Computed values

surface-hydroxylated m-HfO₂(-111) (2.3 OH_t and 2.3 OH_br per nm²), surface Hf atom (bonded to 6 O, and to O of the adsorbate; 1.8 Å below the adsorbate-free surface's top heavy atom; one of 2 alike) beside the adsorbed product of the step O-Hf(OtBu)3* + H2O → O-Hf(OH)(OtBu)2* + tBuOH (earlier: Hf(OtBu)4 binds at O-H and loses OtBu as tBuOH), coverage 0.76 per nm² | HSE06 ΔSCF on r2SCAN+rVV10 geometries (remark: its lab check passed, but had no case like this; its calibration, in a metal, may not carry over; the product may have lower forms; less sure for a transition metal in a compound) | binding energy Eb of the hafnium 4f7/2 level with respect to the vacuum level of the surface without adsorbates (calibrated to one measured line) 21.49 eV
clean β-Si₃N₄(0001) surface, Hf atom (in C11H22HfN3; bonded to 3 N and 5 C, and to N of the surface) of reacted HfCp(NMe2)3 (split into C11H22HfN3 (on N and Si) and H (on N)), coverage 0.67 per nm² | r2SCAN ΔSCF on r2SCAN+rVV10 geometries (remark: its lab check passed, but had no case like this; the surface is metastable, as it has a lower form; its calibration, in a metal, may not carry over; other products may be lower; less sure for a transition metal in a compound) | binding energy Eb of the hafnium 4f7/2 level with respect to the vacuum level of the surface without adsorbates (calibrated to one measured line) 22.14 eV